Calculated properties

Task: estimate the r²SCAN molecular dynamics result for the recoil ejection of SiI from the surface of Si(100)-(2×1), with one H on each dimer atom, then modified (H replaced by I: 5.1 per nm²) (kick along the outward normal to the group SiI as a whole, which has 3 Si-Si bonds to the surface and whose Si lies 2.35 Å below the highest atom, 1.18 nm² cell at 0 K, one trajectory after a recoil of 28.13 eV, the departing fragment being the kicked atoms with any ligands that hung on them, less any that have broken away).
Answer: backward pull on the departing fragment at 8.91 fs 3.22 eV/Å, backward pull on the departing fragment at 18.1 fs 4.44 eV/Å, backward pull on the departing fragment at 27.41 fs 3.26 eV/Å, backward pull on the departing fragment at 36.87 fs 2.01 eV/Å, backward pull on the departing fragment at 46.49 fs 1.63 eV/Å and backward pull on the departing fragment at 56.3 fs 1.57 eV/Å